Simulation summary

At the harmonic transition-state theory on r2SCAN+rVV10//rev-vdW-DF2 level, the reaction Ir(EtCp)* → Ir* + (EtCp)* on Ir(211) (remark: the same calculation in rev-vdW-DF2 missed its lab check on barriers; an adsorbate's ring lies on the surface, and has nearly left its metal; the saddle has no imaginary mode on a rigid slab; the barrier may be too low, as DFT didn't follow the whole path; a much lower path may exist) shows a log10 of the forward rate constant in s⁻¹ at 200 °C of -1.3, a log10 of the forward rate constant in s⁻¹ at 300 °C of 1.3 and a log10 of the forward rate constant in s⁻¹ at 400 °C of 3.1.

At the harmonic transition-state theory on optB88-vdW//rev-vdW-DF2 level, the reaction Mo(NH3)Cp2* → MoCp2* + NH3* on Mo/N-terminated β-Mo2N(001) (remark: the same calculation in rev-vdW-DF2 missed its lab check on barriers; an adsorbate's ring lies on the surface, and has nearly left its metal; the barrier may be far too high, as the path may not begin at the reactant's lowest pose) shows a log10 of the forward rate constant in s⁻¹ at 200 °C of 6.7, a log10 of the forward rate constant in s⁻¹ at 300 °C of 7.8 and a log10 of the forward rate constant in s⁻¹ at 400 °C of 8.5.

According to harmonic transition-state theory on RPBE//rev-vdW-DF2, N2H4* → NH2NH* + H* on Ru(0001) precovered with 2.0 tmm nm⁻² (1.02 nm² cell, tmm: trimethylenemethane) has a log10 of the forward rate constant in s⁻¹ at 200 °C of 6.4, a log10 of the forward rate constant in s⁻¹ at 300 °C of 7.6, a log10 of the forward rate constant in s⁻¹ at 400 °C of 8.4 and a log10(k_rev/s⁻¹) at 300 °C, per site at unit coverages of 0.3.

At the harmonic transition-state theory on r2SCAN+rVV10//rev-vdW-DF2 level, the reaction NiCp2* → Ni(Cp)* + (Cp)* on Ni/Si-terminated NiSi(010) (axes b < a < c) (remark: the same calculation in rev-vdW-DF2 missed its lab check on barriers; the path may rise further; only an estimate, as no saddle converged) shows a log10 of the forward rate constant in s⁻¹ at 200 °C of 1.8, a log10 of the forward rate constant in s⁻¹ at 300 °C of 3.6, a log10 of the forward rate constant in s⁻¹ at 400 °C of 4.9, a log10(k_rev/s⁻¹) at 300 °C, per site at unit coverages of -20.5 and a log10 of the reactive sticking probability at 300 °C of 0.0.